Relaxed structures from a DFT study of the etch step CH3F(g) → CH3 (on 1 O) + F (on 3 La), with the surface's La-O formed (CH3F breaking its C-F bond) on bare hexagonal La2O3(0001)

They can include metastable forms, forms that only their symmetry keeps from distorting, and reference structures, such as a clean host or a free molecule. Many lattices were held, and may come from another functional. Learned potentials proposed many of the starting structures, and made any amorphous part.

A slab (1 C, 1 F, 3 H, 36 La and 54 O atoms), relaxed in r2SCAN+rVV10 with the first 45 atoms held:
95
Lattice="11.7859 0 0 -5.893 10.2069 0 0 0 27.5" pbc="T T F"
O 1.963 1.134 6
O 5.891 1.134 6
O 9.82 1.134 6
O -0.001 4.536 6
O 3.927 4.536 6
O 7.856 4.536 6
O -1.966 7.938 6
O 1.963 7.938 6
O 5.891 7.938 6
La -0.001 2.267 6.603
La 3.928 2.267 6.603
La 7.856 2.267 6.603
La -1.965 5.67 6.603
La 1.963 5.67 6.603
La 5.892 5.67 6.603
La -3.93 9.072 6.603
La -0.001 9.072 6.603
La 3.928 9.072 6.603
O 3.926 0 8.106
O 7.855 0 8.106
O 11.784 0 8.106
O 1.962 3.402 8.106
O 5.891 3.402 8.106
O 9.819 3.402 8.106
O -0.002 6.805 8.106
O 3.926 6.805 8.106
O 7.855 6.805 8.106
La 1.96 1.131 9.585
La 5.888 1.131 9.585
La 9.817 1.131 9.585
La -0.005 4.533 9.585
La 3.924 4.533 9.585
La 7.853 4.533 9.585
La -1.969 7.936 9.585
La 1.96 7.936 9.585
La 5.888 7.936 9.585
O -0.004 2.265 10.241
O 3.924 2.265 10.241
O 7.853 2.265 10.241
O -1.968 5.668 10.241
O 1.96 5.668 10.241
O 5.889 5.668 10.241
O -3.933 9.07 10.241
O -0.004 9.07 10.241
O 3.924 9.07 10.241
O 1.957 1.132 12.035
O 5.889 1.13 12.03
O 9.821 1.133 12.03
O -0.006 4.529 12.036
O 3.93 4.535 12.013
O 7.852 4.534 12.021
O -1.969 7.936 12.025
O 1.961 7.937 12.033
O 5.887 7.934 12.023
La -0.005 2.264 12.693
La 3.924 2.273 12.679
La 7.856 2.266 12.684
La -1.975 5.667 12.681
La 1.969 5.661 12.678
La 5.889 5.667 12.681
La -3.937 9.066 12.682
La -0.006 9.07 12.675
La 3.929 9.073 12.687
O 2 3.421 14.143
O 5.889 3.4 14.158
O 9.79 3.414 14.165
O -0.008 6.806 14.174
O 3.928 6.789 14.156
O 7.856 6.804 14.16
O -1.966 10.201 14.173
O 1.951 10.203 14.171
O 5.89 10.177 14.159
La 5.886 1.126 15.646
La 1.952 7.934 15.642
La 1.977 1.125 15.655
La 9.823 1.134 15.711
La 3.924 4.534 15.667
La 7.856 4.528 15.669
La -0.003 4.552 15.655
La -1.967 7.937 15.675
La 5.89 7.934 15.664
O 0.024 2.283 16.194
O 3.929 2.264 16.274
O 7.834 2.262 16.29
O -1.969 5.67 16.28
O 1.96 5.673 16.275
O 5.892 5.667 16.269
O 3.915 9.046 16.273
O -3.93 9.069 16.276
O 0 9.072 16.295
F 9.896 1.112 18.389
H 7.897 0.922 18.62
H 2.977 9.618 18.767
C 8.808 0.471 19.016
H 8.904 0.64 20.088

A slab (1 C, 1 F, 3 H, 36 La and 54 O atoms), relaxed in r2SCAN+rVV10 with the first 45 atoms held:
95
Lattice="11.7859 0 0 -5.893 10.2069 0 0 0 27.5" pbc="T T F"
O 1.963 1.134 6
O 5.891 1.134 6
O 9.82 1.134 6
O -0.001 4.536 6
O 3.927 4.536 6
O 7.856 4.536 6
O -1.966 7.938 6
O 1.963 7.938 6
O 5.891 7.938 6
La -0.001 2.267 6.603
La 3.928 2.267 6.603
La 7.856 2.267 6.603
La -1.965 5.67 6.603
La 1.963 5.67 6.603
La 5.892 5.67 6.603
La -3.93 9.072 6.603
La -0.001 9.072 6.603
La 3.928 9.072 6.603
O 3.926 0 8.106
O 7.855 0 8.106
O 11.784 0 8.106
O 1.962 3.402 8.106
O 5.891 3.402 8.106
O 9.819 3.402 8.106
O -0.002 6.805 8.106
O 3.926 6.805 8.106
O 7.855 6.805 8.106
La 1.96 1.131 9.585
La 5.888 1.131 9.585
La 9.817 1.131 9.585
La -0.005 4.533 9.585
La 3.924 4.533 9.585
La 7.853 4.533 9.585
La -1.969 7.936 9.585
La 1.96 7.936 9.585
La 5.888 7.936 9.585
O -0.004 2.265 10.241
O 3.924 2.265 10.241
O 7.853 2.265 10.241
O -1.968 5.668 10.241
O 1.96 5.668 10.241
O 5.889 5.668 10.241
O -3.933 9.07 10.241
O -0.004 9.07 10.241
O 3.924 9.07 10.241
O 3.981 4.549 11.976
O 7.807 4.542 11.983
O -1.958 7.941 12.048
O 5.904 7.9 11.977
O 1.924 7.951 12.041
O 1.918 1.14 12.095
O 5.908 1.101 12.067
O 9.853 1.154 12.07
O -0.012 4.52 12.098
La 3.916 2.281 12.716
La 7.873 2.292 12.695
La -2.028 5.643 12.672
La 2.018 5.645 12.654
La 5.892 5.687 12.69
La 3.949 9.049 12.685
La -3.957 9.053 12.698
La -0.027 9.071 12.658
La -0.009 2.284 12.758
O 9.539 3.544 14.099
O 2.261 3.61 14.098
O 3.865 0.021 14.208
O 5.89 3.315 14.239
O 0.021 6.762 14.223
O 7.847 6.818 14.164
O 3.873 6.868 14.19
O 5.814 9.85 14.227
O 2.223 10.138 14.31
O 0.011 2.365 15.38
La 0.002 4.66 15.566
La -1.939 7.907 15.643
La 1.883 7.872 15.566
La 9.851 1.08 15.73
La 5.871 1.168 15.728
La 3.898 4.506 15.718
La 7.867 4.494 15.71
La 1.937 1.012 15.791
La 5.974 7.954 15.787
O 0.007 9.084 16.211
O -1.953 5.649 16.31
O 1.936 5.669 16.348
O 5.892 5.673 16.26
O -3.811 8.957 16.328
O 3.89 2.221 16.386
O 7.901 2.219 16.369
O 3.765 8.891 16.706
F -0.057 0.349 17.129
C 3.877 8.673 18.096
H 4.828 8.175 18.367
H 3.07 8.022 18.469
H 3.855 9.61 18.664

A slab (1 C, 1 F, 3 H, 36 La and 54 O atoms), relaxed in r2SCAN+rVV10 with the first 45 atoms held:
95
Lattice="11.7859 0 0 -5.893 10.2069 0 0 0 27.5" pbc="T T F"
O 1.963 1.134 6
O 5.891 1.134 6
O 9.82 1.134 6
O -0.001 4.536 6
O 3.927 4.536 6
O 7.856 4.536 6
O -1.966 7.938 6
O 1.963 7.938 6
O 5.891 7.938 6
La -0.001 2.267 6.603
La 3.928 2.267 6.603
La 7.856 2.267 6.603
La -1.965 5.67 6.603
La 1.963 5.67 6.603
La 5.892 5.67 6.603
La -3.93 9.072 6.603
La -0.001 9.072 6.603
La 3.928 9.072 6.603
O 3.926 0 8.106
O 7.855 0 8.106
O 11.784 0 8.106
O 1.962 3.402 8.106
O 5.891 3.402 8.106
O 9.819 3.402 8.106
O -0.002 6.805 8.106
O 3.926 6.805 8.106
O 7.855 6.805 8.106
La 1.96 1.131 9.585
La 5.888 1.131 9.585
La 9.817 1.131 9.585
La -0.005 4.533 9.585
La 3.924 4.533 9.585
La 7.853 4.533 9.585
La -1.969 7.936 9.585
La 1.96 7.936 9.585
La 5.888 7.936 9.585
O -0.004 2.265 10.241
O 3.924 2.265 10.241
O 7.853 2.265 10.241
O -1.968 5.668 10.241
O 1.96 5.668 10.241
O 5.889 5.668 10.241
O -3.933 9.07 10.241
O -0.004 9.07 10.241
O 3.924 9.07 10.241
O 1.96 1.129 12.025
O 5.888 1.131 12.024
O 9.818 1.13 12.03
O -0.001 4.536 12.029
O 3.92 4.534 12.035
O 7.853 4.534 12.029
O -1.97 7.935 12.023
O 1.959 7.932 12.034
O 5.892 7.938 12.014
La -0.001 2.269 12.685
La 3.921 2.262 12.681
La 7.852 2.265 12.674
La -1.966 5.669 12.685
La 1.958 5.666 12.691
La 5.888 5.677 12.677
La -3.935 9.069 12.681
La -0.01 9.07 12.68
La 3.931 9.064 12.677
O 3.959 6.822 14.144
O 7.847 0.002 14.172
O 1.959 3.374 14.16
O 5.89 3.392 14.172
O 9.806 3.393 14.163
O -0.027 6.812 14.163
O 7.843 6.808 14.155
O -1.963 10.201 14.163
O 5.894 10.193 14.158
La 9.809 1.131 15.642
La 7.847 4.528 15.643
La 1.956 1.133 15.665
La 5.889 1.132 15.673
La 0 4.54 15.706
La 3.938 4.527 15.654
La -1.968 7.938 15.665
La 5.888 7.937 15.665
La 1.96 7.953 15.656
O 1.986 5.683 16.201
O -0.019 2.247 16.272
O 3.923 2.264 16.274
O 7.856 2.268 16.293
O -1.993 5.668 16.272
O 5.891 5.665 16.271
O -3.931 9.071 16.271
O -0.005 9.071 16.28
O 3.923 9.074 16.27
F 0.024 4.566 18.381
H -1.146 2.941 18.663
H -1.969 4.544 18.713
C -1.089 3.973 19.011
H -0.92 4.024 20.086

A slab (1 C, 1 F, 3 H, 36 La and 54 O atoms), relaxed in r2SCAN+rVV10 with the first 45 atoms held:
95
Lattice="11.7859 0 0 -5.893 10.2069 0 0 0 27.5" pbc="T T F"
O 1.963 1.134 6
O 5.891 1.134 6
O 9.82 1.134 6
O -0.001 4.536 6
O 3.927 4.536 6
O 7.856 4.536 6
O -1.966 7.938 6
O 1.963 7.938 6
O 5.891 7.938 6
La -0.001 2.267 6.603
La 3.928 2.267 6.603
La 7.856 2.267 6.603
La -1.965 5.67 6.603
La 1.963 5.67 6.603
La 5.892 5.67 6.603
La -3.93 9.072 6.603
La -0.001 9.072 6.603
La 3.928 9.072 6.603
O 3.926 0 8.106
O 7.855 0 8.106
O 11.784 0 8.106
O 1.962 3.402 8.106
O 5.891 3.402 8.106
O 9.819 3.402 8.106
O -0.002 6.805 8.106
O 3.926 6.805 8.106
O 7.855 6.805 8.106
La 1.96 1.131 9.585
La 5.888 1.131 9.585
La 9.817 1.131 9.585
La -0.005 4.533 9.585
La 3.924 4.533 9.585
La 7.853 4.533 9.585
La -1.969 7.936 9.585
La 1.96 7.936 9.585
La 5.888 7.936 9.585
O -0.004 2.265 10.241
O 3.924 2.265 10.241
O 7.853 2.265 10.241
O -1.968 5.668 10.241
O 1.96 5.668 10.241
O 5.889 5.668 10.241
O -3.933 9.07 10.241
O -0.004 9.07 10.241
O 3.924 9.07 10.241
O 1.959 1.134 12.035
O 5.888 1.133 12.025
O 9.818 1.134 12.035
O -0.005 4.531 12.03
O 3.923 4.535 12.024
O 7.853 4.535 12.024
O -1.971 7.936 12.029
O 1.961 7.935 12.03
O 5.888 7.932 12.013
La -0.005 2.268 12.693
La 3.926 2.271 12.682
La 7.851 2.271 12.681
La -1.968 5.665 12.686
La 1.959 5.664 12.687
La 5.888 5.67 12.68
La -3.943 9.067 12.677
La -0.005 9.07 12.675
La 3.932 9.067 12.678
O 5.89 10.166 14.144
O 1.976 3.411 14.163
O 5.887 3.4 14.162
O 9.799 3.41 14.163
O -0.007 6.817 14.163
O 3.937 6.804 14.155
O 7.841 6.803 14.156
O -1.96 10.204 14.174
O 1.951 10.204 14.174
La -1.966 7.946 15.645
La 1.957 7.946 15.643
La 1.972 1.124 15.656
La 5.888 1.129 15.673
La 9.804 1.125 15.656
La -0.005 4.526 15.71
La 3.925 4.536 15.666
La 7.851 4.536 15.665
La 5.888 7.937 15.666
O -0.005 2.235 16.211
O 3.925 2.266 16.276
O 7.85 2.266 16.276
O -1.981 5.688 16.272
O 1.971 5.691 16.269
O 5.888 5.666 16.275
O -3.93 9.069 16.273
O -0.004 9.066 16.298
O 3.921 9.07 16.271
F -0.016 4.541 18.392
H -0.971 6.291 18.723
H 0.83 6.357 18.674
C -0.043 5.802 19.02
H -0.007 5.63 20.096

A slab (1 C, 1 F, 3 H, 36 La and 54 O atoms), relaxed in r2SCAN+rVV10 with the first 45 atoms held:
95
Lattice="11.7859 0 0 -5.893 10.2069 0 0 0 27.5" pbc="T T F"
O 1.963 1.134 6
O 5.891 1.134 6
O 9.82 1.134 6
O -0.001 4.536 6
O 3.927 4.536 6
O 7.856 4.536 6
O -1.966 7.938 6
O 1.963 7.938 6
O 5.891 7.938 6
La -0.001 2.267 6.603
La 3.928 2.267 6.603
La 7.856 2.267 6.603
La -1.965 5.67 6.603
La 1.963 5.67 6.603
La 5.892 5.67 6.603
La -3.93 9.072 6.603
La -0.001 9.072 6.603
La 3.928 9.072 6.603
O 3.926 0 8.106
O 7.855 0 8.106
O 11.784 0 8.106
O 1.962 3.402 8.106
O 5.891 3.402 8.106
O 9.819 3.402 8.106
O -0.002 6.805 8.106
O 3.926 6.805 8.106
O 7.855 6.805 8.106
La 1.96 1.131 9.585
La 5.888 1.131 9.585
La 9.817 1.131 9.585
La -0.005 4.533 9.585
La 3.924 4.533 9.585
La 7.853 4.533 9.585
La -1.969 7.936 9.585
La 1.96 7.936 9.585
La 5.888 7.936 9.585
O -0.004 2.265 10.241
O 3.924 2.265 10.241
O 7.853 2.265 10.241
O -1.968 5.668 10.241
O 1.96 5.668 10.241
O 5.889 5.668 10.241
O -3.933 9.07 10.241
O -0.004 9.07 10.241
O 3.924 9.07 10.241
O 1.948 1.143 12.036
O 5.886 1.125 12.032
O 9.825 1.136 12.045
O -0.001 4.517 12.037
O 3.928 4.536 12.019
O 7.843 4.545 12.007
O -1.961 7.94 12.036
O 1.954 7.937 12.032
O 5.893 7.922 12.007
La -0.007 2.263 12.707
La 3.922 2.268 12.68
La 7.853 2.285 12.675
La -1.971 5.659 12.687
La 1.961 5.664 12.68
La 5.889 5.668 12.675
La -3.941 9.073 12.687
La -0.005 9.069 12.677
La 3.941 9.06 12.676
O 9.726 3.452 14.127
O 5.892 10.101 14.128
O 3.902 0.022 14.181
O 7.863 0.003 14.176
O 2.015 3.432 14.177
O 5.887 3.403 14.159
O -3.915 6.814 14.183
O 0.008 6.77 14.18
O 3.928 6.799 14.158
La 9.766 1.102 15.626
La 3.942 4.544 15.642
La 1.987 1.148 15.699
La 5.89 1.132 15.656
La 0.025 4.55 15.698
La 7.871 4.533 15.674
La -1.976 7.933 15.672
La 1.961 7.937 15.656
La 5.898 7.95 15.674
O -0.057 2.236 16.051
O 3.958 2.27 16.3
O 7.845 2.265 16.289
O -1.948 5.667 16.303
O 1.982 5.694 16.301
O 5.894 5.67 16.272
O -3.924 9.089 16.306
O -0.009 9.067 16.258
O 3.92 9.063 16.287
F 1.614 3.187 18.053
H 3.56 3.259 18.596
H 2.648 4.823 18.639
C 2.622 3.753 18.859
H 2.358 3.571 19.901
